Computed values

| Formula | System | Method | Remark | Result |
|---|---|---|---|---|
| gaseous CoOI2 | name: diiodooxocobalt | PBE0-D3(BJ)//ωB97X-D3(BJ) | a ground state's spin is unsure; an electronic state is unsure | electronic energy of the S = 3/2 state relative to the S = 5/2 state -0.08 eV |
| amorphous oxide with a metal composition of In:Ga:Zn = 1:3:6 | O atom (neighbours Zn at 1.86 Å (which has 3 O), Zn at 1.90 Å (4 O), Zn at 1.94 Å (4 O); 2.72 Å from the defect) at an O vacancy holding one H (charge -1; as H on metal; the missing O was bonded to 1 In, 1 Ga and 1 Zn; nearest metals Ga at 2.1 Å, Zn at 2.3 Å, Zn at 3.1 Å, In at 3.4 Å and Zn at 3.5 Å) | LAK on r2SCAN geometries | such values missed their lab check; a learned potential made the glass; it may ionize in a larger cell; metals trap two of the electrons, and in HSE06 such forms are almost never as stable as charge +1 | oxygen-17 quadrupolar coupling C_Q 4.08 MHz; quadrupolar asymmetry parameter ηQ 0.27 |
| amorphous oxide with a metal composition of In:Ga:Zn = 2:1:1 | In atom (with a share of the trapped electrons; neighbours O at 2.15, 2.20, 2.31 and 2.42 Å; nearest metal In at 2.81 Å; 1.83 Å from the defect) at an O vacancy (charge 0; the missing O was bonded to 2 In and 2 Zn; nearest metals In at 1.3 Å, In at 1.8 Å, Zn at 2.3 Å, Zn at 2.7 Å and Ga at 3.5 Å) | HSE06 on r2SCAN geometries | such values missed their lab check, which had only other elements; a learned potential made the glass; includes a lasting rearrangement of the glass | ¹¹⁵In C_Q -293 MHz; quadrupolar asymmetry parameter ηQ 0.58 |
| amorphous InGaZnO4 | O atom (bonded to 1 In, 1 Ga and 2 Zn; 3.06 Å from the defect) at an O vacancy holding two H (charge +2; as one H on metal and a hydroxyl; the missing O was bonded to 1 In, 1 Ga and 1 Zn; nearest metals Ga at 1.8 Å, In at 2.4 Å, Zn at 2.5 Å, Zn at 3.0 Å and Ga at 3.6 Å) | HSE06 on r2SCAN geometries | such values missed their lab check; a learned potential made the glass | oxygen-17 quadrupolar coupling C_Q -3.66 MHz |
| Cu2O(100) model of the Cu native oxide, with 5.6 bridging OH sites per nm² | reaction O-H* + WF6 → O-WF5* + HF, 10 Pa gas pressure, 1.43 nm² cell | transition-state theory on HSE06-D3(BJ)//r2SCAN+rVV10 | r2SCAN+rVV10 missed its lab check on sticking probabilities | Arrhenius activation energy of the reaction from the adsorbed state at 250 °C 0.66 eV; decadic logarithm of the rate coefficient in s⁻¹ for reaction out of the adsorbed state at 250 °C 6.6; log10 kr (reverse reaction, kr in s⁻¹) at 250 °C -2.6; log10 of the probability of reaction per gas-surface collision at 250 °C -4.9 |
| amorphous SiO2 bearing 4.1 silicon-bound CH3 groups per square nanometer | N atom (in a molecule with no bond to the surface; bonded to 2 C) of intact adsorbed imidazole, θ = 0.69 nm⁻² | r2SCAN on r2SCAN+rVV10 geometries | one small patch, and a learned potential made the glass | net Bader charge of the nitrogen atom in the ground state -1.27 e; net Bader charge of the core-ionized nitrogen atom, core-hole charge included -1.13 e; gain in QTAIM electron population of the adsorbate due to the core hole (exaggerates the charge transfer) 0.08 |
| wurtzite Al0.67Sc0.33N containing 4.17 at.% lanthanum relative to total cations | zero pressure, one Al30Sc16La2N48 SQS | DFT-LDA | - | ε11^S (static, ⊥ c) 10.77; static relative permittivity εr along c at constant strain 15.16 |
| amorphous oxide with a metal composition of In:Ga:Zn = 1:1:4 | In atom (neighbours O at 2.05, 2.10, 2.15, 2.18 and 2.26 Å; nearest metal Zn at 3.06 Å; 5.45 Å from the defect) at an O vacancy (charge +1; the missing O was bonded to 3 Zn; nearest metals Zn at 1.9 Å, Zn at 1.9 Å, Zn at 2.5 Å, Zn at 3.0 Å and Zn at 3.0 Å) | LAK on r2SCAN geometries | not checked against measurements; a learned potential made the glass; it may ionize in a larger cell; the isotropic part lacks core polarization; this form is never the stable one in HSE06 | A_iso(¹¹⁵In) 129 MHz; smallest-magnitude principal value of the ¹¹⁵In hyperfine tensor 127 MHz; second-strongest principal hyperfine coupling to the indium-115 nucleus 127 MHz; largest-magnitude principal value of the ¹¹⁵In hyperfine tensor 133 MHz |
| gas-phase dissociative ionization e⁻ + Se2 → Se⁺ + Se + 2 e⁻ | parent molecule: diselenium | CCSD(T)//ωB97X-D3(BJ) | not checked against measurements | 0 K thermochemical threshold energy 12.79 eV |
| the Σ3 (110)/(114)[1-10] asymmetric tilt grain boundary in fluorite CoSi2 | - | RPBE | not checked against measurements; may include another fault beside the boundary; a lower structure may exist; may depend on the cell's size | σGB (grain boundary energy) 0.948 J/m2 |
| gas-phase reaction HfCpCl3 + SiH3NHSiH3 → Hf(N(SiH3)2)Cl3 + CpH | second reactant: a molecular model of an imide bridge; surface modeled: silicon nitride | PW6B95-D3(BJ)//ωB97X-D3(BJ) | not checked against measurements; another of the model's groups binds in the highest saddle, which may lie too low | enthalpic barrier at 298 K from infinitely separated reactants along the singlet reaction path 114.0 kJ/mol |
| gaseous MnF2⁻ | quintet, anion of: manganese difluoride | ωB97X-D3(BJ) | - | Mn(center)–F(ligand) distance 1.848 Å; angle subtended at Mn by two F atoms 180 deg |